Simulation summary

1. orthorhombic calcium titanate, temperature: 300: hybrid DFT (HSE06) κL,c (300 K, BTE, HSE06) 2.95 W/(m·K); vs experimental value: thermal conductivity 4.39 W/(m K) (335.2 K)
2. scandium vanadium oxide ScV3O9 (P21/m, no. 11), temperature: 300: hybrid DFT (HSE06) κL,c (300 K, BTE, HSE06) 3.87 W/(m·K)
3. Sr2SeS (R-3m), temperature: 300: hybrid DFT (HSE06) κL,c (300 K, BTE, HSE06) 6.39 W/(m·K)
4. ordered CdTe0.75Se0.25 (Pmm2, no. 25), temperature: 300: hybrid DFT (HSE06) κL,c (300 K, BTE, HSE06) 5.16 W/(m·K)
5. zirconium tin oxide ZrSnO4 (P2/c, no. 13), temperature: 300: hybrid DFT (HSE06) κL,c (300 K, BTE, HSE06) 14.83 W/(m·K)
6. LaBi2O4Cl (P4/mmm, no. 123), temperature: 300: hybrid DFT (HSE06) κL,c (300 K, BTE, HSE06) 0.71 W/(m·K)
7. magnesium orthovanadate (Cmce, no. 64), temperature: 300: hybrid DFT (HSE06) κL,c (300 K, BTE, HSE06) 8.71 W/(m·K)
8. cesium erbium cadmium telluride CsErCdTe3 (Cmcm, no. 63), temperature: 300: hybrid DFT (HSE06) κL,c (300 K, BTE, HSE06) 0.61 W/(m·K)
9. GaSiO3 (P-31m), temperature: 300: hybrid DFT (HSE06) κL,c (300 K, BTE, HSE06) 30.80 W/(m·K)
10. sodium lutetium oxide NaLuO2 (R-3m, no. 166), temperature: 300: hybrid DFT (HSE06) κL,c (300 K, BTE, HSE06) 4.34 W/(m·K)